DFT results

Sr3BaTe4 (space group Cmmm) by r²SCAN (remark: doubtful) => electron effective mass 0.37 electron masses
TiZrGe (space group P4/nmm) by PBEsol => shear modulus (Hill average) 41.41 GPa, Young's modulus (Hill average) 111.4 GPa, elastic constant C11 139.6 GPa, elastic constant C12 123.6 GPa, elastic constant C13 72.06 GPa, elastic constant C33 278.6 GPa
Sr4N2HI (space group R-3m) by HSE06 (remark: without LO-TO splitting) => highest zone-center phonon 750 cm⁻¹
CdHgS2 (space group Cm) by PBEsol => formation energy -0.42 eV per atom
Zn2Sb (space group P63/mmc), on the lattice of Au2Sb by PBEsol => density of states within about 0.2 eV of the Fermi level 0.417 states/eV per atom, Drude plasma energy (mean over directions) 7.974 eV, Drude plasma energy (in the basal plane) 7.136 eV, Drude plasma energy (along c) 9.429 eV, resistivity times mean free path, ρλ (mean over directions) 9.010 10⁻¹⁶ Ω m², resistivity times mean free path, ρλ (in the basal plane) 11.14 10⁻¹⁶ Ω m²
InZrSc2O (space group P4/mmm) by r²SCAN => lattice constant a 4.374 Å, lattice constant c 4.625 Å, density 5.854 g/cm³, mean distance to the nearest neighbour 2.393 Å, mean distance from O to its 6 nearest neighbours 2.229 Å
TaLaC2 (space group R-3m) by PBEsol => phonon-limited resistivity at 300 K 41.3 μΩ cm
AlPd2 (space group C2/m) by N12 => volume 14.6 Å³ per atom